First-principles data

LaCO [C2/m], P atom occupying a C lattice site (PC), substituted fraction x = 1/8 by DFT (r2SCAN) -> total magnetization of the cell 1 Bohr magnetons, max. atomic spin moment ms 0.213 Bohr magnetons
AgNi2AsO6 [R3], neutral As self-interstitial (As_{i}), simulation box of 40 atoms by DFT (r2SCAN) (remark: doubtful: two programs disagree under PBEsol) -> total magnetization of the cell 13 Bohr magnetons